DFT results

[TPSS] ordered Ta0.5Nb0.5P2 (#8), neutral antisite P on the Ta sublattice, simulation box of 36 atoms: calculated gap between filled and empty levels = 0.000 eV
[HSE03] Y4Bi3Sb (Pm-3m), neutral Sb-on-Bi antisite, 32-atom cell: calculated gap between filled and empty levels = 0.000 eV
[GGA-PBEsol] Pb3S2Se (#2): calculated gap between filled and empty levels = 0.179 eV
[GGA-PBE] Ge3Si (R-3m), neutral Ge vacancy (site 2 of 3), under +1% of biaxial strain in the (0001) plane ({111} on the underlying cubic axes), 32-atom cell: calculated gap between filled and empty levels = 0.000 eV
[r²SCAN0] Sn3Ge2SiN8 (#6), vanadium incorporated on the Sn sublattice (site 1 of 3), 16.7% V doping: calculated gap between filled and empty levels = 3.078 eV, net spin moment of the cell = 1 μB, largest spin moment on one atom = 0.993 μB
[LDA] MoWSSe3 (#156), neutral S vacancy, simulation box of 24 atoms: calculated gap between filled and empty levels = 0.046 eV
[HSEsol] ZB InAs, neutral In vacancy, simulation box of 32 atoms: calculated gap between filled and empty levels = 0.000 eV, net spin moment of the cell = 3 μB, largest spin moment on one atom = 0.227 μB
[GGA-PBEsol] VSeO4 (#14): calculated gap between filled and empty levels = 0.404 eV